m-zirconium oxide, complex formed by zirconium-site aluminum and zirconium-site tantalum (Al(Zr)–Ta(Zr)), charge +1, spin 1/2, about C1 symmetry, nucleus: Zr with 7 O at 2.04 to 2.31 Å, 2.31 Å from the atom with the most spin by DD-PBE0 on HSE06 geometries (remark: a lower, rearranged state exists; the isotropic part is numerically unsure by about 3 MHz; the isotropic part lacks core polarization) => a_iso(⁹¹Zr) 9.08 MHz